Calculated properties

Crystal & Symmetry & System & Functional & Density of states within about 0.2 eV of the Fermi energy [states/eV per atom] \\
\hline
Ta2TiSi2C5 & P3m1 & at 5 GPa & DFT-PBEsol & 0.370 \\